Calculated properties

Calculations on triclinic W$_{2}$ZnCuO$_{8}$ [P$\bar{1}$, no. 2] with DFT (r2SCAN) yield an energy of formation of -1.96 eV/atom.

With PBE0, we obtain for rhombohedral InAsO$_{3}$ [R3m, no. 160] an energy of formation of -1.40 eV/atom.

With r2SCAN+rVV10, we obtain for tetragonal GaZn$_{2}$AgS$_{4}$ [I$\bar{4}$, no. 82] an energy of formation of -0.78 eV/atom.

With HSE06+D3, we obtain for chalcopyrite MgSnAs2 [I-42d] an energy of formation of -0.35 eV/atom.

Calculations on orthorhombic ZnMn$_{2}$N [Cmcm, no. 63] with DFT (r2SCAN) yield an energy of formation of -0.39 eV/atom.

Calculations on hexagonal ZnScGe [P6$_{3}$/mmc, no. 194] with DFT (r2SCAN) yield an energy of formation of -0.63 eV/atom.

With DFT (r2SCAN), we obtain for tetragonal RuNiNdGe$_{2}$ [P4/nmm, no. 129] an energy of formation of -0.70 eV/atom.

Calculations on tetragonal ordered Hg$_{0.5}$Zn$_{0.5}$S [P$\bar{4}$m2, no. 115] with r2SCAN+rVV10 yield an energy of formation of -0.57 eV/atom.

Calculations on monoclinic Nb$_{2}$ZrZnO$_{8}$ [P2, no. 3] with hybrid DFT (HSE06) yield an energy of formation of -2.76 eV/atom.

Calculations on hexagonal AlSrSi [P$\bar{6}$m2, no. 187] with DFT-PBEsol yield an energy of formation of -0.42 eV/atom.

With DFT (r2SCAN), we obtain for tetragonal Ca$_{2}$Ge$_{7}$O$_{16}$ [P$\bar{4}$b2, no. 117] an energy of formation of -2.12 eV/atom.

Calculations on orthorhombic FeMn$_{3}$Ge$_{2}$ [Amm2, no. 38] with DFT (r2SCAN) yield an energy of formation of -0.09 eV/atom.